Simulation summary

interstitially H-doped (113) twin boundary of C54-TiSi<sub>2</sub>, 1.4 nm⁻² solute, setting a < b < c; GGA-PBEsol (remark: not checked against measurements); segregation energy from the same sort of site in bulk TiSi2 (negative if bound) (most stable site): -0.58 eV